Calculated properties

polar orthorhombic (Pca21) HfO2 with La on 6.25% of the cation sites and F on 3.12% of the anion sites, stress-free, one quasi-random Hf30La2O62F2 cell by r2SCAN+rVV10 => mean BEC of La 4.34 e, mean BEC of Hf 5.18 e, mean BEC of O -2.59 e, mean BEC of F -1.59 e